First-principles data

an In vacancy near the interface of amorphous HfO2 on amorphous In2O3, 3.0 Å into the amorphous In2O3 from interface 1; HISS (remark: one site in one model; shallow levels aren't counted; includes a wider rearrangement of the stack); stable charge with the Fermi level at the VBM of amorphous In2O3 3 e; stable charge with the Fermi level at the CBM of amorphous In2O3 -3 e